First-principles data

BeZn2S3 (Imm2), (010)-oriented surface, 5.5 Å thick film
functional: HSE06
surface energy γ: 0.6 J/m2

Mg4Zr4Pd3AuIn4 (P-43m)
functional: r2SCAN
ΔH_mix relative to MgZrPdIn (F-43m) and MgZrAuIn (F-43m): -3.794 meV per atom

Na3Pt10Si5 (R32)
functional: r2SCAN
length of lattice vector a: 10.18 Å
c: 10.18 Å

HP2-SiS2 (P2_1/c), Re_Si (site 3 of 3), substituted fraction x = 1/12
functional: vdW-DF-cx
total spin magnetic moment of the cell: 1 μB
maximum spin magnetic moment on a single atom: 0.619 μB

CsTlF2 (C2/m), (001)-oriented surface, 10.8 Å thick film
functional: LDA
remark: doubtful: it includes the strain energy of another functional's geometry
surface energy γ: 0.4 J/m2

NbSe2Br2 (C2/m)
functional: r2SCAN+D3(BJ)-ATM
E_f: -1.0 eV/atom

Ga5SbAs2Se3 (Pmm2)
functional: HSE06
theoretical energy band gap: 1.0 eV

Ag2CdSiS2Se2 (P1)
functional: PBEsol
volume per atom: 23 Å^3/atom

CaTiF6 (Fm-3m), (110)-oriented surface, 11.6 Å thick film
functional: HSE06
EA: 4.4 eV

PdNi2Ag3In9 (P3m1), neutral V_Ni (next to 3 Ag and 8 In), 45-atom supercell, referenced to the pure elements
functional: PBEsol
defect formation energy: 0.5 eV

Nb2GaC (R-3m), Cd substituting for Ga, 1 in 7
functional: r2SCAN+SOC
electronic density of states near the Fermi level (within about 0.4 eV): 0.427 states/eV per atom

BaTiS4 (C2/c), (001)-oriented surface, 11.1 Å thick film
functional: HISS
theoretical energy band gap: 2.6 eV

Ba2V2O7 (C2/m), (110)-oriented surface, 12.3 Å thick film
functional: PBEsol
EA: 2.4 eV

MgVO3 (Cmcm), (010) surface, 10.1 Å film
functional: r2SCAN+rVV10
surface energy γ: 1.0 J/m2

Sr2OsRhO6 (R-3)
functional: r2SCAN
volume per atom: 12 Å^3/atom

Sc3Zr3MnSb2 (P-62m)
functional: HSE06
single-crystal elastic constant C13: 50.00 GPa
single-crystal elastic constant C33: 108.3 GPa
single-crystal elastic constant C44: 59.24 GPa
maximum spin magnetic moment on a single atom: 3.806 μB
Poisson's ratio (Voigt–Reuss–Hill average): 0.264